Computed values

rev-vdW-DF2 predicts that ZrCp(NMe2)3 adsorbed on TiN(111), with a full layer of O in the places of the next N (molecularly adsorbed at 0.68 per nm²) (remark: an idealized termination; a bond of the surface opens) has a shortest bond from adsorbate N to surface Ti of 2.04 Å.